Calculations on gaseous SiF2(OH)2 (name: difluorodihydroxysilane) with G0W0@ωB97X-D3(BJ)//ωB97X-D3(BJ) yield a binding energy of occupied level 7, counted from the highest, with levels of like energy grouped of 18.6 eV and a binding energy of occupied level 8, counted from the highest, with levels of like energy grouped of 19.2 eV.